Computed values

Sc4PdGa3 in P4/mmm, neutral Pd-on-Sc antisite (8-fold site), 32-atom cell by PBEsol => N(E) within ~0.4 eV of EF 0.626 states/eV per atom
Ag5Y in F-43m, indium dopant on a silver site (6-fold site), 1 of 20 replaced by HSE06 => N(E) within ~0.4 eV of EF 0.403 states/eV per atom